Ba2Fe2AlF11 (space group P32, No. 145)
functional: r2SCAN+U
electron effective mass in the ab plane: 26 m_e
effective electron mass in the c direction: 43 m_e